crystal  system  theory  remark  result
W ad-cluster of 6 atoms on Ta(110)  unreacted with the surface  r²SCAN+rVV10  this method missed its lab check  energy of the heaped or upright form less the flat-lying form 1.79 eV
anatase TiO₂ with 7 Ti replaced by Ge in a supercell of 8 formula units  single quasirandom cell, relaxed to σ = 0, SG P4̄2m, ideal anatase axes a ≤ b, one domain, 0 K, constant strain  DFT-LDA  the same calculation in r2SCAN+rVV10 missed its lab check  large-signal permittivity along b over ±1 MV/cm 13.5; induced polarisation along the b axis at 1 MV/cm 1.11 μC/cm²; energy storage density at 1 MV/cm along b 0.55 J/cm³
second intermediate in the aqueous cleavage of the Si-H bond of Si(GeH3)F2-H (a cluster model of SiGe) by F⁻  3 further explicit waters, etchant at 1 mol/L, associative path; at this point: adduct  B3LYP-D4/C-PCM  -  silicon–hydrogen separation along the bond to the leaving group 1.479 Å; Si–O bond distance (new bond) 1.898 Å; ∠(new bond, bond to LG) 86 degrees
clean, flat fcc Ir(310) surface  smallest surface unit cell  PBEsol + SOC + Boltzmann transport  the same calculation in r2SCAN missed its lab check  non-specularity 1 − p of electron scattering (0 if specular) 0.799; ⟨Δρ·d⟩ per surface, average over current directions, thick film 6.21 μΩ cm nm; surface-scattering contribution to the resistivity–thickness product per surface, thick-film limit, current along [001] 6.08 μΩ cm nm; surface-scattering contribution to the resistivity–thickness product per surface, thick-film limit, current along [13̄0] 6.34 μΩ cm nm; pre-relaxation diffuseness 1 - p of electron scattering (0 if perfectly specular) 0.786; excess resistivity × film thickness per surface, thick-film limit, assuming completely diffuse surface scattering 7.78 μΩ cm nm
the transition state of the gas-phase silylation Co(tmeda)Cl2 + SiH4 → Co(tmeda)(SiH3)Cl + HCl  quartet path; tmeda: tetramethylethylenediamine  ωB97X-D3(BJ)  -  interatomic distance R(H-Cl) of the incipient bond 1.56 Å; H–Cl Mayer bond order (forming bond) 0.42
amorphous SiO2 with 4.1 OH per nm²  reaction [CHO2]* + HfCl4 → Cl* + [CHO2]HfCl3 at a full inhibitor layer of HCOOH (bound by HCOOH + OH* → CHO2* + H2O; 4.1 per nm²), less one molecule per cell,, 1.45 nm² cell, gas at 10 Pa  transition-state theory on ωB97M-V//r²SCAN+rVV10  not checked against measurements; an unconfirmed saddle; one patch of a glass that a learned potential made; the slab has a lower form; with estimated vibrations  log10(k/s⁻¹) from the adsorbed state at 250 °C 5.3
the reaction SiH* → H* + Si* on Si/Ti-terminated C54-TiSi2(131) (axes a < b < c)  -  harmonic transition-state theory on r²SCAN+rVV10//rev-vdW-DF2  the same calculation in rev-vdW-DF2 missed its lab check on barriers  log10(k_1/s⁻¹), forward step, T = 200 °C 11.2; log10(k_1/s⁻¹), forward step, T = 300 °C 11.6; log10(k_1/s⁻¹), forward step, T = 400 °C 11.8; log10(k_rev/s⁻¹) at 300 °C, per site at unit coverages 11.1
isolated HfO₂(101) slab of 6 cation layers cleaved from the bulk polar orthorhombic Pmn21 phase  bare slab, face polarity assigned from the unrelaxed cut, indices in the 3.4 × 5.1 × 3.8 Å basis  r²SCAN+rVV10  not checked against measurements; the film left that phase as it relaxed, and what it became depends on the search  excess stress per surface in the direction of the 5.09 Å cell edge (positive values tensile) 1.71 N/m; half the slab's total excess 2D stress perpendicular to the 5.09 Å lattice vector (tensile positive) 3.70 N/m; unsigned excess shear stress τ per film face along the cell's 5.09 Å side 5.75 N/m